Simulation summary

Cs$_4$SnPb$_3$Br$_{12}$ [#229]; r2SCAN (remark: doubtful: the cell and its end members may not have kept one structure); ΔH$_{mix}$ relative to CsPbBr$_3$ (Pm-3m) and CsSnBr$_3$ (Pm-3m): 1.030 meV/atom
Cs$_3$SnPb$_2$Br$_9$ [#164]; PBEsol (remark: doubtful: the cell and its end members may not have kept one structure); ΔH$_{mix}$ relative to CsPbBr$_3$ (Pm-3m) and CsSnBr$_3$ (Pm-3m): 0.782 meV/atom